Task: estimate the r2SCAN+rVV10 result for initially bare CoSi2(111), ending in a Si-Co-Si trilayer, after adsorbing 16.4 H per nm² (1.10 nm² supercell).
Answer: mean Bader charge (added H bonded to 1 Co and 1 Si) -0.48 e, mean H-Co bond length (added H bonded to 1 Co and 1 Si) 1.583 Å and mean H-Si bond length (added H bonded to 1 Co and 1 Si) 1.673 Å

Task: estimate the r2SCAN+rVV10 result for a rearranged form of fluorinated β-Ga2O3(010), with terminal F and bridging F, after replacing 0.7 O per nm² by 2 F each (1.37 nm² supercell).
Answer: mean Bader charge (added F bonded to 2 Ga) -0.75 e and mean F-Ga bond length (added F bonded to 2 Ga) 1.941 Å